1. SrRhTeO6 (P-31c, No. 163), (0001) surface, terminated by half a layer of Sr over 3 O: r2SCAN γ_surf 0.89 J/m²
2. B2 MnZn (Pm-3m, No. 221), (110) surface, terminated by MnZn over MnZn: r2SCAN vacuum work function 4.57 eV
3. FeTa2F12 (P-1, No. 2): r2SCAN+U+rVV10 electron affinity of the monolayer 3.91 eV, monolayer total magnetic moment 4 μB per formula unit, layer thickness z_max − z_min from atomic coordinates 7.57 Å, stacking period per layer in the parent crystal 8.33 Å, shortest interatomic distance between layers 2.80 Å
4. rutile GeO2, H interstitial defect: HSE06 (+/0) charge transition level above the VBM 3.71 eV, (+/0) charge transition level below the CBM 0.02 eV
5. In2TiO5 (Pnma, No. 62), O self-interstitial: r2SCAN with HSE06 band edges (2+/+) charge transition level above the VBM 0.63 eV, (2+/+) charge transition level below the CBM 3.06 eV, (+/0) charge transition level above the VBM 1.46 eV, (+/0) charge transition level below the CBM 2.23 eV, (0/2-) charge transition level above the VBM 2.33 eV, (0/2-) charge transition level below the CBM 1.36 eV
6. HfPtAl (P-62m), (10-10) surface, ending in Hf over Pt: r2SCAN vacuum work function 3.88 eV
7. cubic BAs (F-43m), C on As's site next to Si on B's site: r2SCAN E_bind (C_As′ + Si_B^• -> (C_As-Si_B)^×, positive = bound) 1.58 eV
8. Bi2(SO4)3 (C2/c), (100) surface, ending in O over O, from the bulk band edges: HSE06 ionization potential (IP) 9.04 eV